r²SCAN run on NiGeSe [P2₁/c] finished: nearest neighbours (Ni–Ge) = 2.36 Å, nearest neighbours (Ni–Se) = 2.37 Å
r²SCAN run on Ag₄In₅Ga [C2/m] finished: nearest neighbours (Ag–Ga) = 2.76 Å, nearest neighbours (Ag–In) = 2.88 Å
r²SCAN run on VRh₄Zn₃ [R3̄m] finished: nearest neighbours (V–Rh) = 2.52 Å, nearest neighbours (Rh–Zn) = 2.56 Å
r²SCAN run on IrPtGa₂ [P4/mmm] finished: nearest neighbours (Ir–Ga) = 2.68 Å, nearest neighbours (Pt–Ga) = 2.68 Å
r²SCAN run on Ba₄Pa₃VO₁₂ [Im3̄m] finished: nearest neighbours (Pa–O) = 2.16 Å, nearest neighbours (V–O) = 2.21 Å, nearest neighbours (Ba–O) = 3.09 Å
r²SCAN run on WRu₃Ga₂ [P4/mmm] finished: nearest neighbours (Ru–Ga) = 2.58 Å, nearest neighbours (W–Ru) = 2.65 Å
r²SCAN run on HfZrPt [Pnma] finished: nearest neighbours (Hf–Pt) = 2.68 Å, nearest neighbours (Zr–Pt) = 2.74 Å
r²SCAN run on Sc₃Au₂Al₇ [R3̄m] finished: nearest neighbours (Al–Al) = 2.62 Å, nearest neighbours (Au–Al) = 2.64 Å, nearest neighbours (Sc–Al) = 3.08 Å, nearest neighbours (Sc–Au) = 3.10 Å